Compound; Theory; Result
NV⁻ in diamond with side Si and back Si at (−1, −1, +0.5)% strain; VASP (PBE); "D 3183 MHz; rhombic zero-field splitting parameter E 623 MHz; Fermi contact hyperfine coupling a of ¹³C at C1 164 MHz"
NV⁻ center in 3C-SiC with Sn at a back site under (−0.8, −0.8, 0)% strain; our DFT code (PBE, 216 sites); "D 1048 MHz; Fermi contact hyperfine coupling a of ¹³C at C1 82.7 MHz; anisotropic component b of the hyperfine interaction with ¹³C at C1 21.7 MHz"